Calculated properties

Q: What does DD-RSH-CAM give for Si_O in wurtzite beryllium oxide (P63mc, #186) (remark: this charge state isn't settled)?
A: The d_min(Si–Be), q = 0 is 1.98 Å, the silicon displacement from the lattice site in the 0 charge state is 0.09 Å, the d_min(Si–Be), q = -1 is 1.97 Å, the silicon displacement from the lattice site in the -1 charge state is 0.08 Å, the d_min(Si–Be), q = -2 is 1.95 Å and the silicon displacement from the lattice site in the -2 charge state is 0.08 Å.